First-principles data

| Crystal | System | Method | Remark | Isotropic hyperfine constant a of the ¹H nucleus [MHz] | ¹H dipolar hyperfine coupling T (A∥ = a_iso + 2T) [MHz] | Spin density integrated over the atom's Voronoi cell [electrons] |
|---|---|---|---|---|---|---|
| ferroelectric orthorhombic hafnium dioxide | (C_O–H_i) defect complex, charge 0, spin 1/2, on the O site with 3 Hf at a mean 2.10 Å, about C1 symmetry, nucleus: H with 1 C at 1.10 Å and 3 Hf at 2.41 to 2.55 Å, part of the defect, 1.1 Å from the atom with the most spin | r2SCAN on HSE06 geometries | this charge is never the stable one; the electron may be partly the host's own | -19.0 | -16.1 | 0.056 |